{"compound": "InGaZnO₄ (amorphous)", "system": "O atom (bonded to 3 In and 1 Zn; 2.80 Å from the defect) at an O vacancy (charge +2; the missing O was bonded to 3 In and 1 Ga; nearest metals In at 2.2 Å, Ga at 2.4 Å, In at 2.4 Å, In at 2.6 Å and Ga at 3.4 Å)", "method": "HSE06 on r2SCAN geometries", "remark": "such values missed their lab check; a learned potential made the glass", "¹⁷O NMR quadrupolar coupling parameter C_Q [MHz]": 3.51}
{"compound": "single Ru-for-Si substitution 0.6 Å under the mixed Co–Si termination of CoSi(100)", "method": "BEEF-vdW on rescaled rev-vdW-DF2 geometries", "remark": "the same calculation in rev-vdW-DF2 missed its lab check on pure metals; the clean slab may be magnetic", "substitutional energy of Ru at the Si site (μ_Ru and μ_Si from the pure solids) [eV]": 1.97}
{"compound": "gas-phase dissociative ionization e⁻ + Ta(OMe)5 → Ta(OMe)4⁺ + OCH3 + 2 e⁻", "method": "B2GP-PLYP-D3(BJ)//ωB97X-D3(BJ)", "remark": "not checked against measurements", "reaction threshold energy from thermochemistry at 0 K [eV]": 8.87}
{"compound": "gas-phase dissociation PMe2(OSiMe3)⁺ → PMe(OSiMe3) + CH3⁺", "method": "ωB97M-V//ωB97X-D3(BJ)", "remark": "not checked against measurements", "E_diss at 0 K [eV]": 5.40}
{"compound": "clean RuAl(110) slab", "system": "surface Al atom (bonded to 6 Ru and 3 Al, and to O of the adsorbate; level with the adsorbate-free surface's top heavy atom; one of 2 alike) beside reacted SiMe3(OMe) (split into C3H9OSi (on Al and Ru) and CH3 (on Al and Ru)), adsorbate coverage of 1.00 per nm²", "method": "RPBE ΔSCF on r2SCAN+rVV10 geometries", "remark": "its lab check passed, but had no case like this; its calibration, in a metal, may not carry over; other products may be lower", "Fermi-referenced Al 2p3/2 XPS binding energy calibrated to a single measured peak [eV]": 72.31}
{"compound": "isolated Rh adatom at a close-packed step of the Rh(100) surface", "method": "transition-state theory on RPBE with PBEsol's prefactor", "remark": "the same calculation in r2SCAN+rVV10 missed its lab check on barriers", "Γ_hop per path on the terrace at 25 °C [s⁻¹]": 0.00098, "Γ_hop per path on the terrace at 100 °C [s⁻¹]": 1.2, "Γ_hop per path on the terrace at 250 °C [s⁻¹]": 4300, "Γ_hop per path on the terrace at 400 °C [s⁻¹]": 390000}
{"compound": "α-Al₂O₃", "space_group": "R-3c", "system": "C on the Al site (C_Al), 1×10²⁰ cm⁻³ neutral defects, each with 1 unpaired electron and carbon relaxed off-center, averaged over crystal directions", "method": "HSE06 (partly with r2SCAN force constants) + T-matrix and Boltzmann transport", "remark": "the same calculation in r2SCAN missed its lab check; leaves out scattering by the defect's spin or reorientation", "κph at room temperature for a 20 nm phonon-boundary scattering length [W m-1 K-1]": 10.8, "κph at room temperature for a 100 nm phonon-boundary scattering length [W m-1 K-1]": 17.6, "κph at room temperature for a 1000 nm phonon-boundary scattering length [W m-1 K-1]": 26.1}
{"compound": "O_i defect in amorphous In-Ga-Zn oxide, cation ratio In:Ga:Zn = 10:1:1", "system": "O_a–O_b peroxo species when q = 0, r(O_a–In) = 2.12 Å, r(O_a–Ga) = 2.15 Å, r(O_b–In) = 2.17, 2.18 Å", "method": "r²SCAN", "remark": "a learned potential made the glass; not checked against measurements, and a related check on crystals missed; a single hole may be bound too weakly; one site in one model; a lower form of another sort isn't counted", "(0/-) acceptor level below the conduction band [eV]": 0.34, "(-/2-) double acceptor level below the conduction band [eV]": 0.74, "(0/-) acceptor level above the valence band [eV]": 0.65, "(-/2-) double acceptor level above the valence band [eV]": 0.25}